Computed values

[MS-PBEl] Pd3TeS2 in R32 (remark: doubtful: it includes the strain energy of another functional's geometry): energy of mixing ΔE_mix (reference states: PdTe and PdS, both in space group P63/mmc) = 36.28 meV atom⁻¹